## monoclinic SSb4SeTe4 in Pm, 2D form, 1 layer
PET-OMat-S+D3(BJ) (machine-learned potential) results
energy of cleavage: 0.40 J/m²

## trigonal As2C2Te in P-3m1, 2D form, 2 layers
r2SCAN+D3(BJ) results
energy of cleavage: 0.47 J/m²

## rhombohedral BiBr6Sb in R3, 2D form, 3 layers
PET-OMAD-S+D3(BJ) (machine-learned potential) results
energy of cleavage: 0.30 J/m²

## SnPtSe4 in C2/c, sheet, 2 layers
optB88-vdW results
energy of cleavage: 0.38 J/m²

## tetragonal gold(I) bromide in P4_2/ncm, 2D form, 2 layers
PET-OMAD-S+D3(BJ) (machine-learned potential) results
energy of cleavage: 0.50 J/m²

## rhombohedral AsBrZn2 in R3m, 2D form, 3 layers
PET-OMAD-S+D3(BJ) (machine-learned potential) results
energy of cleavage: 0.45 J/m²

## monoclinic BiSbTe3 in P2/m, 2D form, 3 layers
PBE+D3(BJ) results
remark: doubtful
energy of cleavage: 0.42 J/m²

## orthorhombic germanium monosulfide in Pnma, 2D form, 2 layers
vdW-DF-C09 results
energy of cleavage: 0.69 J/m²

## CaBiS2F in P4/nmm, sheet, 1 layer
r2SCAN+D3(BJ)-ATM results
energy of cleavage: 0.51 J/m²

## orthorhombic vanadium(III) oxychloride in Pmmn, 2D form, 1 layer
PBE+D3(BJ) results
energy of cleavage: 0.26 J/m²

## CdI2-type hafnium diselenide, 2D form, 5 layers
LDA results
energy of cleavage: 0.27 J/m²

## tetragonal iron telluride, 2D form, 4 layers
PBE+D3(BJ) results
energy of cleavage: 0.63 J/m²